First-principles data

LDA predicts that triclinic HfNb₅S₁₂TaZr [P1] (remark: doubtful: it includes the strain energy of another functional's geometry) has a Zr₂TaNb₅S₁₂–Hf₂TaNb₅S₁₂ mixing energy (P1 endmembers as reference) of 0.221 meV atom⁻¹.